Calculated properties

Gd<sub>3</sub>Mg<sub>5</sub>Tl<sub>4</sub> [P2/m]
functional: DFT (r2SCAN)
volume: 25.1 Å³ per atom

CoRh<sub>2</sub>Pt<sub>2</sub> [P4/mmm]
functional: DFT (r2SCAN)
density: 15.61 g/cm³
energy above competing phases: 20 meV/atom
cohesive energy: 5.46 eV/atom
states at Fermi level: 0.97 per eV per atom

NbReOs<sub>2</sub>(110) slab [Cmcm]
functional: DFT (r2SCAN)
surface energy: 2.75 J/m²

TiTeI [C2/m]
functional: hybrid DFT (HSE06)
theoretical least direct gap: 1.29 eV
density: 4.92 g/cm³

C15 ZrNi<sub>2</sub>
functional: DFT (r2SCAN)
bulk modulus: 181 GPa

BiSbTe<sub>3</sub> [R3m]
functional: r2SCAN+D3
net moment: 0.00 μB per atom

TlHg2AsBr2 [I-42d]
functional: r2SCAN+rVV10
energy of formation: -0.41 eV per atom

Mn<sub>3</sub>B<sub>4</sub> [Immm]
functional: DFT (r2SCAN)
density: 6.07 g/cm³
energy above competing phases: 20 meV/atom
cohesive energy: 5.31 eV/atom
states at Fermi level: 0.26 per eV per atom
observed: density = 5.99 g/cm³ (X-ray density)

CrTc<sub>3</sub>O<sub>6</sub> [P1]
functional: r2SCAN+U
bulk modulus: 234 GPa

Cs<sub>2</sub>PbCuCl<sub>6</sub> [I4/mmm]
functional: r2SCAN+rVV10
energy of formation: -1.65 eV per atom

BaCaSb [I4/mmm]
functional: hybrid DFT (HSE06)
theoretical band gap: 0.00 eV

Mg(HSO4)F [Cc]
functional: r2SCAN+rVV10
net moment: 0.00 μB per atom